transition-state theory on rev-vdW-DF2//r2SCAN+rVV10 predicts that the reaction Ge (adatom) + Si (top layer) → Ge (top layer) + Si (adatom) (an adatom's exchange into the top layer) on clean strained Si(001)-(2×1), ε∥ = +3.0% (2.51 nm² cell) (remark: not checked against measurements; a bare dimer is flat rather than buckled in some state; its electronic state is in doubt; on this stretched face a flat dimer may be lower) has a log10 of the rate constant in s⁻¹ from the start of the path at 400 °C of 3.4, a log10 of the rate constant in s⁻¹ from the start of the path at 600 °C of 5.6, a log10 of the rate constant in s⁻¹ from the start of the path at 800 °C of 7.0 and a log10 of the rate constant in s⁻¹ from the start of the path at 1000 °C of 8.0.
transition-state theory on HSE06-D3(BJ)//r2SCAN+rVV10 gives the reaction Cl* + H* → HCl(g) (recombinative desorption) at neighbouring atoms of two dimers in one row (Si-Cl and Si-H) on otherwise H-terminated Si(001)-2×1 with +3.0% in-plane strain (2.51 nm² cell) (remark: r2SCAN+rVV10 missed its lab check on barriers; the products lie above the transition state) a decadic logarithm of the kinetic constant for passing over the barrier, k in s⁻¹, at 400 °C of -7.8, a decadic logarithm of the kinetic constant for passing over the barrier, k in s⁻¹, at 600 °C of -2.8, a decadic logarithm of the kinetic constant for passing over the barrier, k in s⁻¹, at 800 °C of 0.3 and a decadic logarithm of the kinetic constant for passing over the barrier, k in s⁻¹, at 1000 °C of 2.5.
transition-state theory on ωB97M-V//r2SCAN+rVV10 predicts that the ligand transfer F* + HCl → Cl* + HF, which hands Cl to a top Hf atom (originally bonded to 5 F and 1 O) on amorphous HfO2 with 6.7×10¹⁴ F atoms/cm² (1.19 nm² cell) (remark: r2SCAN+rVV10 missed its lab check on barriers; a lower path may exist; a more strongly bound state lies off this path; one patch of a glass that a learned potential made; the barrier may be largely the molecule's release from another site; the products lie above the transition state; the surface is metastable, as it has a lower form) has a log10(k/s⁻¹) from the adsorbed state at 150 °C of 6.0, a log10(k/s⁻¹) from the adsorbed state at 250 °C of 7.4 and a log10(k/s⁻¹) from the adsorbed state at 350 °C of 8.3.
transition-state theory on rev-vdW-DF2//r2SCAN+rVV10 gives the reaction N-H* + ZnEt2 → N-ZnEt* + C2H6 (first ligand exchange) on β-Si3N4(0001) with 6.0 NH2 and 6.0 NH per nm² (1.50 nm² cell) (remark: r2SCAN+rVV10 missed its lab check on barriers) a log10(k/s⁻¹) from the adsorbed state at 300 °C of 2.7 and a log10(k/s⁻¹) from the adsorbed state at 400 °C of 4.2.
transition-state theory on r2SCAN+rVV10 gives the reaction RuO4 → RuO3* + O* (dissociative adsorption) on clean Pt(111) (1.07 nm² cell) (remark: this method missed its lab check on barriers; a structure isn't fully relaxed) a log10(k/s⁻¹) from the adsorbed state at 100 °C of 4.3, a log10(k/s⁻¹) from the adsorbed state at 200 °C of 6.0, a log10(k/s⁻¹) from the adsorbed state at 300 °C of 7.1 and a log10(k/s⁻¹) from the adsorbed state at 400 °C of 7.8.
transition-state theory on HSE06-D3(BJ)//r2SCAN+rVV10 gives the reaction Ge-H* + MoO2Cl2 → Ge-MoO2Cl* + HCl (ligand exchange on a hydrogen-ended surface) on H-passivated Ge(100)-(2×1), each dimer atom bonded to one H (1.28 nm² cell) (remark: not checked against measurements) a log10(k/s⁻¹) from the adsorbed state at 300 °C of 4.0 and a log10(k/s⁻¹) from the adsorbed state at 400 °C of 5.3.
transition-state theory on RPBE//r2SCAN+rVV10 predicts that the reaction O-Mo(NtBu)2(NMe2)* + H → O-Mo(NtBu)2* + HNMe2 (ligand's removal by a hydrogen atom; following O-H* + Mo(NtBu)2(NMe2)2 → O-Mo(NtBu)2(NMe2)* + HNMe2; the grafted Mo is bonded to one O of the surface) on α-cristobalite SiO2(101) terminated by 4.9 non-geminal single silanol groups per nm² (1.63 nm² cell) (remark: not checked against measurements; the surface has already gained unpaired spins) has a log10(k/s⁻¹) from the adsorbed state at 100 °C of 10.9, a log10(k/s⁻¹) from the adsorbed state at 200 °C of 11.3, a log10(k/s⁻¹) from the adsorbed state at 300 °C of 11.6 and a log10(k/s⁻¹) from the adsorbed state at 400 °C of 11.9.
transition-state theory on ωB97M-V//r2SCAN+rVV10 predicts that the reaction MoO2Cl2 → MoO2Cl* + Cl* (dissociative adsorption) on bare (10-10) surface of wurtzite ZnO (1.34 nm² cell) (remark: r2SCAN+rVV10 missed its lab check on barriers; a lower path may exist) has a log10(k/s⁻¹) from the adsorbed state at 100 °C of 8.7, a log10(k/s⁻¹) from the adsorbed state at 200 °C of 9.4, a log10(k/s⁻¹) from the adsorbed state at 300 °C of 9.8 and a log10(k/s⁻¹) from the adsorbed state at 400 °C of 10.2.
transition-state theory on HSE06-D3(BJ)//r2SCAN+rVV10 gives the reaction AsH2C(CH3)3(g) → AsHC(CH3)3* + H* (dissociative adsorption; AsHC(CH3)3 goes to the Ga atom and H to the As atom) at a threefold atom at the trench's edge and the dimer atom that it bears (bare Ga and bare As) on clean GaAs(001) beta2(2x4) (2.55 nm² cell) (remark: r2SCAN+rVV10 missed its lab check on barriers) a log10(k/s⁻¹) from the adsorbed state at 400 °C of 4.6, a log10(k/s⁻¹) from the adsorbed state at 550 °C of 6.2 and a log10(k/s⁻¹) from the adsorbed state at 700 °C of 7.2.
transition-state theory on rev-vdW-DF2//r2SCAN+rVV10 gives the reaction O-H* + ZnEt2 → O-ZnEt* + C2H6 (first ligand exchange) on α-Al2O3(0001), hydroxylated, 15.3 bridging OH groups/nm² (1.37 nm² cell) (remark: r2SCAN+rVV10 missed its lab check on barriers) a log10(k/s⁻¹) from the adsorbed state at 100 °C of 4.8, a log10(k/s⁻¹) from the adsorbed state at 200 °C of 6.5, a log10(k/s⁻¹) from the adsorbed state at 300 °C of 7.6 and a log10(k/s⁻¹) from the adsorbed state at 400 °C of 8.3.
transition-state theory on r2SCAN+rVV10 gives the reaction SiH3* → SiH2* + H* (decomposition of an adsorbed fragment; the group's H moves to a surface C atom that is bonded to its site) at two bonded surface atoms (Si-SiH3 and bare C) on otherwise hydrogen-covered 4H-SiC(11-20) (1.07 nm² cell) (remark: this method missed its lab check on barriers) a decadic logarithm of the kinetic constant for passing over the barrier, k in s⁻¹, at 1100 °C of 8.8, a decadic logarithm of the kinetic constant for passing over the barrier, k in s⁻¹, at 1350 °C of 9.5 and a decadic logarithm of the kinetic constant for passing over the barrier, k in s⁻¹, at 1600 °C of 9.9.
transition-state theory on rev-vdW-DF2//r2SCAN+rVV10 predicts that the etch step *Al + *NH2 + HCl(g) + H2O(g) → *Al-Cl + H2O(g) + NH3(g) (HCl turning NH2 into NH3, with H2O as the proton's relay) on AlN(0001) with every outermost Al singly capped (NH2:NH3 = 3:1) (1.00 nm² cell) (remark: not checked against measurements; the polar slab has an unscreened field) has a log10(k/s⁻¹) from an intermediate at 25 °C of -7.7, a log10(k/s⁻¹) from an intermediate at 250 °C of 1.5 and a log10(k/s⁻¹) from an intermediate at 600 °C of 6.4.
transition-state theory on r2SCAN+rVV10 gives the reaction H* + H* → H2(g) (recombinative desorption) at neighbouring atoms of two dimers in one row (Ge-H and Ge-H) on H-covered Ge0.875Sn0.125(001)-2×1, coherently strained to Ge (−1.9% in-plane strain) (2.56 nm² cell) (remark: this method missed its lab check on barriers; one random arrangement of the alloy) a decadic logarithm of the kinetic constant for passing over the barrier, k in s⁻¹, at 300 °C of 0.4, a decadic logarithm of the kinetic constant for passing over the barrier, k in s⁻¹, at 400 °C of 2.4 and a decadic logarithm of the kinetic constant for passing over the barrier, k in s⁻¹, at 500 °C of 3.8.
transition-state theory on RPBE//r2SCAN+rVV10 gives the reaction Co(C5H5)(CO)* → Co(C5H5)* + CO* (further dissociation; following CoCp(CO)2 → Co(C5H5)(CO)* + CO*; the grafted Co is bonded to three Ru of the surface) on bare Ru(0001) (1.01 nm² cell) (remark: not checked against measurements; a structure isn't fully relaxed; its electronic state is in doubt) a decadic logarithm of the kinetic constant for passing over the barrier, k in s⁻¹, at 100 °C of 8.5, a decadic logarithm of the kinetic constant for passing over the barrier, k in s⁻¹, at 200 °C of 9.5, a decadic logarithm of the kinetic constant for passing over the barrier, k in s⁻¹, at 300 °C of 10.1 and a decadic logarithm of the kinetic constant for passing over the barrier, k in s⁻¹, at 400 °C of 10.6.
transition-state theory on rev-vdW-DF2//r2SCAN+rVV10 gives the reaction CH3* → CH2* + H* (decomposition of an adsorbed fragment; the group's H moves to a surface N atom that is three or more bonds from its site, and its C atom bonds to a surface Ga atom that is two bonds from its site) at two bonded surface atoms (Ga-CH3 and N-H) on otherwise clean GaN(10-10) (1.32 nm² cell) (remark: r2SCAN+rVV10 missed its lab check on barriers) a decadic logarithm of the kinetic constant for passing over the barrier, k in s⁻¹, at 700 °C of 1.4, a decadic logarithm of the kinetic constant for passing over the barrier, k in s⁻¹, at 900 °C of 3.3 and a decadic logarithm of the kinetic constant for passing over the barrier, k in s⁻¹, at 1100 °C of 4.6.
transition-state theory on rev-vdW-DF2//r2SCAN+rVV10 gives the ligand transfer F* + Hacac → acac* + HF, which hands acac to a top Zr atom (originally bonded to 6 F) on (100) surface of β-ZrF4 (1.54 nm² cell) (remark: r2SCAN+rVV10 missed its lab check on barriers; the products lie above the transition state) a log10(k/s⁻¹) from the adsorbed state at 150 °C of 6.8, a log10(k/s⁻¹) from the adsorbed state at 250 °C of 8.0 and a log10(k/s⁻¹) from the adsorbed state at 350 °C of 8.8.
transition-state theory on rev-vdW-DF2//r2SCAN+rVV10 gives the reaction SiH2Cl2(g) → SiHCl2* + H* (dissociative adsorption; SiHCl2 goes to the As atom and H to the Si atom) at the two atoms of one dimer (bare Si and bare As) on clean Si(001)-2x1 (2.36 nm² cell) (remark: r2SCAN+rVV10 missed its lab check on barriers) a log10(k/s⁻¹) from the adsorbed state at 800 °C of 8.5 and a log10(k/s⁻¹) from the adsorbed state at 1000 °C of 9.0.
transition-state theory on r2SCAN+rVV10 predicts that the reaction Ti(NMe2)4 → Ti(NMe2)3* + NMe2* (dissociative adsorption) on bare Cu(111) (0.88 nm² cell) (remark: this method missed its lab check on barriers; crowded by its periodic images) has a log10(k/s⁻¹) from the adsorbed state at 100 °C of 3.8, a log10(k/s⁻¹) from the adsorbed state at 200 °C of 5.7, a log10(k/s⁻¹) from the adsorbed state at 300 °C of 6.9 and a log10(k/s⁻¹) from the adsorbed state at 400 °C of 7.7.
transition-state theory on r2SCAN+rVV10 predicts that the ligand transfer F* + BCl3 → Cl* + BFCl2, which hands Cl to a top In atom (originally bonded to 3 O and 3 F) on F-terminated bixbyite In2O3(111) (3.4 F nm⁻²) (1.78 nm² cell) (remark: this method missed its lab check on barriers; a higher saddle may lie on the way; a lower path may exist; the barrier may be largely the molecule's release from another site) has a log10(k/s⁻¹) from the adsorbed state at 150 °C of -4.1, a log10(k/s⁻¹) from the adsorbed state at 250 °C of -0.8 and a log10(k/s⁻¹) from the adsorbed state at 350 °C of 1.5.
transition-state theory on r2SCAN+rVV10 predicts that the reaction SiH2Cl2(g) → SiH2Cl* + Cl* (dissociative adsorption) at the two atoms of one dimer (bare Si and bare Si) on H-terminated Si(001)-(2×1) apart from the reaction site, with one P atom in the nearest equivalent top-layer site not bonded to the reaction site (no H on P, 2.36 nm² cell) (remark: this method missed its lab check on barriers) has a log10(k/s⁻¹) from the adsorbed state at 800 °C of 11.6 and a log10(k/s⁻¹) from the adsorbed state at 1000 °C of 11.6.
transition-state theory on HSE06-D3(BJ)//r2SCAN+rVV10 with a ωB97M-V cluster correction gives the reaction Sn (second layer) + Si (top layer) → Sn (top layer) + Si (second layer) (direct exchange between the top two layers; the two bonded atoms swap places directly, with no adatom or vacancy to help) on H-covered Si(001)-2×1 (2.36 nm² cell) (remark: not checked against measurements) a decadic logarithm of the kinetic constant for passing over the barrier, k in s⁻¹, at 400 °C of -11.1, a decadic logarithm of the kinetic constant for passing over the barrier, k in s⁻¹, at 600 °C of -5.3, a decadic logarithm of the kinetic constant for passing over the barrier, k in s⁻¹, at 800 °C of -1.7 and a decadic logarithm of the kinetic constant for passing over the barrier, k in s⁻¹, at 1000 °C of 0.8.
transition-state theory on r2SCAN+rVV10 gives the ligand transfer O* + SF4 → O-SF3* + F*, which hands F to a top Co atom (originally bonded to 5 O) on bare (100) facet of CoO (1.42 nm² cell) (remark: not checked against measurements; a higher saddle may lie on the way; a surface atom is also pulled from its site) a log10(k/s⁻¹) from the adsorbed state at 150 °C of -2.6, a log10(k/s⁻¹) from the adsorbed state at 250 °C of 0.3 and a log10(k/s⁻¹) from the adsorbed state at 350 °C of 2.4.
transition-state theory on HSE06-D3(BJ)//r2SCAN+rVV10 gives the reaction Sb (adatom) + Si (top layer) → Sb (top layer) + Si (adatom) (an adatom's exchange into the top layer) on clean strained Si(001)-(2×1), ε∥ = −3.0% (2.22 nm² cell) (remark: not checked against measurements) a decadic logarithm of the kinetic constant for passing over the barrier, k in s⁻¹, at 400 °C of 5.0, a decadic logarithm of the kinetic constant for passing over the barrier, k in s⁻¹, at 600 °C of 6.9, a decadic logarithm of the kinetic constant for passing over the barrier, k in s⁻¹, at 800 °C of 8.0 and a decadic logarithm of the kinetic constant for passing over the barrier, k in s⁻¹, at 1000 °C of 8.8.
transition-state theory on r2SCAN+rVV10 gives the ligand transfer F* + AlCl(CH3)2 → Cl* + AlF(CH3)2, which hands Cl to a top Ga atom (originally bonded to 6 F) on GaF3 (01-12) facet at its site of sixfold coordination (2.01 nm² cell) (remark: this method missed its lab check on barriers; a higher saddle may lie on the way; a lower path may exist; the products lie above the transition state) a log10 of the rate constant of crossing the barrier in s⁻¹ from the start of the path, 150 °C of 0.7, a log10 of the rate constant of crossing the barrier in s⁻¹ from the start of the path, 250 °C of 2.9 and a log10 of the rate constant of crossing the barrier in s⁻¹ from the start of the path, 350 °C of 4.4.
transition-state theory on HSE06-D3(BJ)//r2SCAN+rVV10 predicts that the reaction P (adatom) + Ge (top layer) → P (top layer) + Ge (adatom) (an adatom's exchange into the top layer) on clean Ge(001)-2×1 (2.56 nm² cell) (remark: not checked against measurements; its electronic state is in doubt) has a decadic logarithm of the kinetic constant for passing over the barrier, k in s⁻¹, at 300 °C of 8.0, a decadic logarithm of the kinetic constant for passing over the barrier, k in s⁻¹, at 400 °C of 8.7 and a decadic logarithm of the kinetic constant for passing over the barrier, k in s⁻¹, at 500 °C of 9.2.
transition-state theory on rev-vdW-DF2//r2SCAN+rVV10 gives the reaction Co(C5H5)(CO)* → Co(C5H5)* + CO* (further dissociation; following CoCp(CO)2 → Co(C5H5)(CO)* + CO*; the grafted Co is bonded to three Rh of the surface) on clean Rh(111) (0.99 nm² cell) (remark: not checked against measurements; its electronic state is in doubt; r2SCAN+rVV10's magnetism here may be an artefact) a decadic logarithm of the kinetic constant for passing over the barrier, k in s⁻¹, at 100 °C of 10.1, a decadic logarithm of the kinetic constant for passing over the barrier, k in s⁻¹, at 200 °C of 10.9, a decadic logarithm of the kinetic constant for passing over the barrier, k in s⁻¹, at 300 °C of 11.4 and a decadic logarithm of the kinetic constant for passing over the barrier, k in s⁻¹, at 400 °C of 11.8.
transition-state theory on ωB97M-V//r2SCAN+rVV10 predicts that the reaction SiHCl3(g) → SiHCl2* + Cl* (dissociative adsorption) at the two atoms of one dimer (bare Si and bare Si) on H-passivated Si0.75Ge0.25(001)-2×1, except at the reaction site, pseudomorphic to Si with −1.0% in-plane strain (2.36 nm² cell) (remark: r2SCAN+rVV10 missed its lab check on barriers; one random arrangement of the alloy) has a log10(k/s⁻¹) from the adsorbed state at 800 °C of 10.8 and a log10(k/s⁻¹) from the adsorbed state at 1000 °C of 11.0.
transition-state theory on HSE06-D3(BJ)//r2SCAN+rVV10 gives the reaction OH* + aniline → NHPh* + H2O (surface group's replacement) on hydroxylated MgO (111) surface carrying 13.1 bridging OH per square nanometre (0.91 nm² cell) (remark: not checked against measurements; a lower path may exist; the product isn't quite the equation's) a log10(k/s⁻¹) from the adsorbed state at 100 °C of -23.2, a log10(k/s⁻¹) from the adsorbed state at 200 °C of -15.6, a log10(k/s⁻¹) from the adsorbed state at 300 °C of -10.7 and a log10(k/s⁻¹) from the adsorbed state at 400 °C of -7.3.